DFT results

We ran r2SCAN on r2SCAN+rVV10 geometries on a surface Ru atom (bonded to 9 Ru, and to I of the adsorbate; level with the adsorbate-free surface's top heavy atom; one of 3 alike) beside intact adsorbed EtI on bare Ru(0001) (coverage 0.99 per nm²) (remark: at best metastable, as a reacted form is lower) and found that its net Bader charge of the ruthenium atom in the ground state is -0.04 e, its QTAIM charge of Ru in the presence of the core hole, including the hole's charge is -0.31 e and its max–min spread in initial-state Ru 3d5/2 chemical shifts among like atoms is 0.08 eV.
We ran r2SCAN on r2SCAN+rVV10 geometries on a surface Ru atom (bonded to 6 Al and 4 Ru, and to Si of the adsorbate; 0.1 Å above the adsorbate-free surface's top heavy atom; one of 2 alike) beside intact adsorbed SiCl2 on bare RuAl (110) substrate (areal coverage of 1.00 per square nanometer) (remark: at best metastable, as a reacted form is lower) and found that its net Bader charge of the ruthenium atom in the ground state is -1.84 e and its QTAIM charge of Ru in the presence of the core hole, including the hole's charge is -1.70 e.